First-principles data

At the r²SCAN level, Ni2TaIn [Fm-3m, cubic] shows a calculated Eg (with SOC) of 0.00 eV.
At the HSE06 level, Sc8Ge3SiTe4 [R-3m, rhombohedral] shows a calculated Eg (with SOC) of 0.00 eV.